Simulation summary

amorphous In-Ga oxide (In:Ga = 3:1), In atom (bonded to 5 O; to 6 O without the defect; 3.18 Å from the defect) at interstitial H (charge +1; as a hydroxyl; nearest metals Ga at 2.5 Å, In at 2.7 Å, Ga at 2.9 Å, Ga at 3.2 Å and In at 3.2 Å) by LAK on r2SCAN geometries (remark: such values missed their lab check, which had only other elements; a learned potential made the glass) => quadrupole coupling C_Q of ¹¹⁵In -196 MHz
amorphous InGaZnO4, In atom (neighbours O at 2.07, 2.16, 2.18, 2.20 and 2.52 Å; H at 1.86 Å; nearest metal Ga at 3.01 Å; 1.86 Å from the defect) at an O vacancy holding one H (charge -1; as H on metal; the missing O was bonded to 3 In; nearest metals In at 1.9 Å, In at 2.0 Å, In at 2.2 Å, Zn at 3.0 Å and In at 3.1 Å) by HSE06 on r2SCAN geometries (remark: such values missed their lab check, which had only other elements; a learned potential made the glass; it may ionize in a larger cell; metals trap two of the electrons, and in HSE06 such forms are almost never as stable as charge +1; the sign means little, as η is near 1) => quadrupole coupling C_Q of ¹¹⁵In -283 MHz, field-gradient asymmetry η 0.95
a-InZnO (In:Zn = 5:1), In atom (bonded to 5 O; 3.23 Å from the defect) at an O vacancy holding two H (charge +2; as one H on metal and a hydroxyl; the missing O was bonded to 3 In; nearest metals In at 2.1 Å, In at 2.1 Å, In at 2.3 Å, In at 3.4 Å and In at 3.6 Å) by LAK on r2SCAN geometries (remark: such values missed their lab check, which had only other elements; a learned potential made the glass; includes a lasting rearrangement of the glass) => quadrupole coupling C_Q of ¹¹⁵In 152 MHz
a-InZnO (In:Zn = 1:5), In atom (bonded to 6 O at 2.13 to 2.25 Å), defect-free, quenched sample 2 by r2SCAN meta-GGA (remark: such values missed their lab check, which had only other elements; a learned potential made the glass) => quadrupole coupling C_Q of ¹¹⁵In 91 MHz, field-gradient asymmetry η 0.44
amorphous In-Ga oxide (In:Ga = 1:2), In atom (bonded to 5 O at 2.04 to 2.24 Å), defect-free, quenched sample 1 by r2SCAN meta-GGA (remark: such values missed their lab check, which had only other elements; a learned potential made the glass) => quadrupole coupling C_Q of ¹¹⁵In 379 MHz, field-gradient asymmetry η 0.74
In$_{2}$O$_{3}$ in the amorphous state, In atom (bonded to 5 O; 3.58 Å from the defect) at an O vacancy holding two H (charge +2; as one H on metal and a hydroxyl; the missing O was bonded to 4 In; nearest metals In at 2.1 Å, In at 2.5 Å, In at 2.8 Å, In at 2.9 Å and In at 3.5 Å) by r2SCAN meta-GGA (remark: such values missed their lab check, which had only other elements; a learned potential made the glass; the sign means little, as η is near 1) => quadrupole coupling C_Q of ¹¹⁵In 164 MHz, field-gradient asymmetry η 0.90
a-In–Ga–Zn–O with cation ratio In:Ga:Zn = 10:1:1, In atom (bonded to 5 O; 2.87 Å from the defect) at an O vacancy holding two H (charge 0; as two H on metals; the missing O was bonded to 3 In and 1 Zn; nearest metals In at 2.1 Å, In at 2.2 Å, Zn at 2.3 Å, In at 3.1 Å and In at 3.2 Å) by r2SCAN meta-GGA (remark: such values missed their lab check, which had only other elements; a learned potential made the glass) => quadrupole coupling C_Q of ¹¹⁵In 264 MHz, field-gradient asymmetry η 0.34
amorphous In-Ga-Zn oxide (In:Ga:Zn = 3:1:2), In atom (with a share of the trapped electrons; neighbours O at 2.18, 2.21, 2.27, 2.29 and 2.33 Å; nearest metal In at 2.88 Å; 3.69 Å from the defect) at interstitial H (charge -1; as a hydroxyl; nearest metals Zn at 2.3 Å, Zn at 2.5 Å, In at 2.8 Å, In at 2.8 Å and Zn at 2.9 Å) by LAK on r2SCAN geometries (remark: such values missed their lab check, which had only other elements; a learned potential made the glass; it may ionize in a larger cell; metals trap two of the electrons, and in HSE06 such forms are almost never as stable as charge +1) => quadrupole coupling C_Q of ¹¹⁵In -118 MHz, field-gradient asymmetry η 0.04
a-In–Ga–Zn–O with cation ratio In:Ga:Zn = 2:1:2, In atom (bonded to 6 O; 2.74 Å from the defect) at interstitial H (charge -1; as a hydroxyl; nearest metals In at 2.6 Å, Zn at 2.7 Å, In at 2.7 Å, In at 2.7 Å and In at 2.8 Å) by r2SCAN meta-GGA (remark: such values missed their lab check, which had only other elements; a learned potential made the glass; it may ionize in a larger cell; metals trap two of the electrons, and in HSE06 such forms are almost never as stable as charge +1; includes a lasting rearrangement of the glass) => quadrupole coupling C_Q of ¹¹⁵In -191 MHz, field-gradient asymmetry η 0.35
a-In–Ga–Zn–O with cation ratio In:Ga:Zn = 1:1:2, In atom (bonded to 6 O; 2.99 Å from the defect) at interstitial H (charge -1; as a hydroxyl; nearest metals Zn at 2.3 Å, Zn at 2.3 Å, Ga at 2.5 Å, Ga at 2.8 Å and In at 3.0 Å) by r2SCAN meta-GGA (remark: such values missed their lab check, which had only other elements; a learned potential made the glass; metals trap two of the electrons, and in HSE06 such forms are almost never as stable as charge +1) => quadrupole coupling C_Q of ¹¹⁵In -196 MHz, field-gradient asymmetry η 0.78
a-InZnO (In:Zn = 1:3), In atom (bonded to 6 O; 3.81 Å from the defect) at an O vacancy (charge +2; the missing O was bonded to 2 In and 2 Zn; nearest metals Zn at 1.8 Å, Zn at 2.4 Å, In at 2.6 Å, Zn at 2.6 Å and In at 2.7 Å) by r2SCAN meta-GGA (remark: such values missed their lab check, which had only other elements; a learned potential made the glass) => quadrupole coupling C_Q of ¹¹⁵In -113 MHz, field-gradient asymmetry η 0.20
amorphous In-Ga oxide (In:Ga = 1:1), In atom (bonded to 6 O; 3.53 Å from the defect) (the higher in coupling of 2 such) at interstitial H (charge -1; as H on metal; nearest metals Ga at 1.6 Å, In at 1.8 Å, Ga at 3.3 Å, In at 3.3 Å and In at 3.5 Å) by LAK on r2SCAN geometries (remark: such values missed their lab check, which had only other elements; a learned potential made the glass; usually not the lowest form at this charge; includes a lasting rearrangement of the glass) => quadrupole coupling C_Q of ¹¹⁵In 78 MHz
a-In–Ga–Zn–O with cation ratio In:Ga:Zn = 1:2:1, In atom (bonded to 6 O at 2.09 to 2.24 Å), defect-free, quenched sample 1 by r2SCAN with semicore states (remark: such values missed their lab check, which had only other elements; a learned potential made the glass) => quadrupole coupling C_Q of ¹¹⁵In 66 MHz
a-InZnO (In:Zn = 2:1), In atom (bonded to 5 O; 3.75 Å from the defect) at interstitial H (charge -1; as H on metal; nearest metals Zn at 1.7 Å, In at 1.8 Å, Zn at 3.0 Å, In at 3.2 Å and In at 3.3 Å) by LAK on r2SCAN geometries (remark: such values missed their lab check, which had only other elements; a learned potential made the glass; usually not the lowest form at this charge) => quadrupole coupling C_Q of ¹¹⁵In 270 MHz
a-In–Ga–Zn–O with cation ratio In:Ga:Zn = 2:1:1, In atom (with a share of the trapped electrons; neighbours O at 2.16, 2.18, 2.22 and 2.26 Å; nearest metal In at 2.80 Å; 3.87 Å from the defect) at interstitial H (charge -1; as a hydroxyl; nearest metals In at 2.6 Å, In at 2.7 Å, Zn at 2.8 Å, Ga at 2.8 Å and Zn at 3.2 Å) by LAK on r2SCAN geometries (remark: such values missed their lab check, which had only other elements; a learned potential made the glass; it may ionize in a larger cell; metals trap two of the electrons, and in HSE06 such forms are almost never as stable as charge +1) => quadrupole coupling C_Q of ¹¹⁵In -298 MHz, field-gradient asymmetry η 0.79
amorphous In-Ga-Zn oxide (In:Ga:Zn = 4:2:3), In atom (bonded to 5 O; 2.50 Å from the defect) at an O vacancy holding two H (charge +2; as one H on metal and a hydroxyl; the missing O was bonded to 2 In and 2 Ga; nearest metals Ga at 1.8 Å, Ga at 2.2 Å, In at 2.4 Å, In at 2.5 Å and Zn at 3.5 Å) by LAK on r2SCAN geometries (remark: such values missed their lab check, which had only other elements; a learned potential made the glass) => quadrupole coupling C_Q of ¹¹⁵In -112 MHz
a-In–Ga–Zn–O with cation ratio In:Ga:Zn = 2:2:1, In atom (bonded to 5 O at 2.05 to 2.57 Å), defect-free, quenched sample 2 by r2SCAN meta-GGA (remark: such values missed their lab check, which had only other elements; a learned potential made the glass) => quadrupole coupling C_Q of ¹¹⁵In 256 MHz, field-gradient asymmetry η 0.52
a-In–Ga–Zn–O with cation ratio In:Ga:Zn = 3:1:1, In atom (bonded to 6 O at 2.11 to 2.32 Å), defect-free, quenched sample 3 by HSE06 on r2SCAN geometries (remark: such values missed their lab check, which had only other elements; a learned potential made the glass) => quadrupole coupling C_Q of ¹¹⁵In 89 MHz
a-In–Ga–Zn–O with cation ratio In:Ga:Zn = 5:1:6, In atom (bonded to 4 O and 1 H; to 5 O without the defect; 2.28 Å from the defect) at an O vacancy holding one H (charge +1; as H on metal; the missing O was bonded to 2 In and 2 Zn; nearest metals Zn at 2.0 Å, In at 2.2 Å, Zn at 2.2 Å, In at 2.3 Å and Ga at 3.7 Å) by LAK on r2SCAN geometries (remark: such values missed their lab check, which had only other elements; a learned potential made the glass) => quadrupole coupling C_Q of ¹¹⁵In 239 MHz
a-In–Ga–Zn–O with cation ratio In:Ga:Zn = 1:4:1, In atom (bonded to 5 O; 2.84 Å from the defect) at an O vacancy (charge +2; the missing O was bonded to 3 Ga; nearest metals Ga at 1.8 Å, Ga at 2.1 Å, Ga at 2.3 Å, In at 2.8 Å and Ga at 3.3 Å) by LAK on r2SCAN geometries (remark: such values missed their lab check, which had only other elements; a learned potential made the glass; includes a lasting rearrangement of the glass) => quadrupole coupling C_Q of ¹¹⁵In -94 MHz
a-In–Ga–Zn–O with cation ratio In:Ga:Zn = 1:3:2, In atom (bonded to 5 O at 2.08 to 2.18 Å), defect-free, quenched sample 1 by LAK on r2SCAN geometries (remark: such values missed their lab check, which had only other elements; a learned potential made the glass) => quadrupole coupling C_Q of ¹¹⁵In 152 MHz
amorphous In-Ga-Zn oxide (In:Ga:Zn = 5:1:3), In atom (bonded to 6 O; 3.24 Å from the defect) at an O vacancy holding one H (charge +1; as H on metal; the missing O was bonded to 3 In and 1 Ga; nearest metals Ga at 1.8 Å, In at 2.2 Å, In at 2.3 Å, In at 2.3 Å and In at 3.4 Å) by r2SCAN meta-GGA (remark: such values missed their lab check, which had only other elements; a learned potential made the glass) => quadrupole coupling C_Q of ¹¹⁵In 252 MHz, field-gradient asymmetry η 0.59
a-In–Ga–Zn–O with cation ratio In:Ga:Zn = 4:1:1, In atom (bonded to 6 O; 3.42 Å from the defect) at an O vacancy (charge +2; the missing O was bonded to 2 In and 2 Zn; nearest metals In at 2.0 Å, Zn at 2.4 Å, In at 2.7 Å, Zn at 2.8 Å and In at 3.4 Å) by LAK on r2SCAN geometries (remark: such values missed their lab check, which had only other elements; a learned potential made the glass; includes a lasting rearrangement of the glass) => quadrupole coupling C_Q of ¹¹⁵In 207 MHz